Calculated properties

DFT (r2SCAN) gives monoclinic Lu₂TiO₅ in C2/m a mean atomic volume of 12.3 Å³/atom.